{"compound": "FeB-type titanium monoboride", "system": "(001) single crystal, in-plane transport perpendicular to [010], fully diffuse surface scattering (p = 0)", "method": "r2SCAN + a Boltzmann size-effect model", "remark": "not checked against measurements; its bulk resistivity comes from a calculation that missed its lab check", "electrical resistivity at T = 295 K for a square cross-section interconnect line with 5 nm width [μΩ cm]": 68.6, "electrical resistivity at T = 295 K for a square cross-section interconnect line with 10 nm width [μΩ cm]": 46.5, "electrical resistivity at T = 295 K for a square cross-section interconnect line with 20 nm width [μΩ cm]": 35.6}
{"compound": "cubic Laves phase Al2Lu", "system": "orientation-averaged, single crystal, diffuse surface scattering (p = 0)", "method": "r2SCAN with spin–orbit coupling + a Boltzmann size-effect model", "remark": "not checked against measurements; its bulk resistivity comes from a calculation that missed its lab check", "electrical resistivity at T = 295 K for a square cross-section interconnect line with 5 nm width [μΩ cm]": 50.4, "electrical resistivity at T = 295 K for a square cross-section interconnect line with 10 nm width [μΩ cm]": 35.5, "electrical resistivity at T = 295 K for a square cross-section interconnect line with 20 nm width [μΩ cm]": 27.9, "electrical resistivity at T = 295 K for a square cross-section interconnect line with 50 nm width [μΩ cm]": 23.6}
{"compound": "CrB-type vanadium monoboride", "system": "(001) single crystal, in-plane transport perpendicular to [100], fully diffuse surface scattering (p = 0)", "method": "r2SCAN + a Boltzmann size-effect model", "remark": "not checked against measurements; its bulk resistivity comes from a calculation that missed its lab check", "electrical resistivity at T = 295 K for a square cross-section interconnect line with 5 nm width [μΩ cm]": 29.7, "electrical resistivity at T = 295 K for a square cross-section interconnect line with 10 nm width [μΩ cm]": 19.2, "electrical resistivity at T = 295 K for a square cross-section interconnect line with 20 nm width [μΩ cm]": 13.8}
{"compound": "L12 NbRu3", "space_group": "Pm-3m", "system": "averaged over orientations, single crystal with fully diffuse surfaces", "method": "r2SCAN with spin–orbit coupling + a Boltzmann size-effect model", "remark": "not checked against measurements; its bulk resistivity comes from a calculation that missed its lab check", "electrical resistivity at T = 295 K for a square cross-section interconnect line with 5 nm width [μΩ cm]": 23.7, "electrical resistivity at T = 295 K for a square cross-section interconnect line with 10 nm width [μΩ cm]": 18.4, "electrical resistivity at T = 295 K for a square cross-section interconnect line with 20 nm width [μΩ cm]": 15.8, "electrical resistivity at T = 295 K for a square cross-section interconnect line with 50 nm width [μΩ cm]": 14.2}
{"compound": "Ni5Al3", "space_group": "Cmmm", "system": "(100) top surface, current along [001], single crystal with fully diffuse surfaces, with the a axis shorter than b", "method": "r2SCAN + a Boltzmann size-effect model", "remark": "not checked against measurements; its bulk resistivity comes from a calculation that missed its lab check", "electrical resistivity at T = 295 K for a square cross-section interconnect line with 5 nm width [μΩ cm]": 29.4, "electrical resistivity at T = 295 K for a square cross-section interconnect line with 10 nm width [μΩ cm]": 20.4, "electrical resistivity at T = 295 K for a square cross-section interconnect line with 20 nm width [μΩ cm]": 15.6}
{"compound": "L12 TiRh3", "system": "(001) single crystal, transport along [100], fully diffuse surface scattering (p = 0)", "method": "r2SCAN + a Boltzmann size-effect model", "remark": "not checked against measurements; its bulk resistivity comes from a calculation that missed its lab check", "electrical resistivity at T = 295 K for a square cross-section interconnect line with 5 nm width [μΩ cm]": 25.5, "electrical resistivity at T = 295 K for a square cross-section interconnect line with 10 nm width [μΩ cm]": 18.8, "electrical resistivity at T = 295 K for a square cross-section interconnect line with 20 nm width [μΩ cm]": 15.3}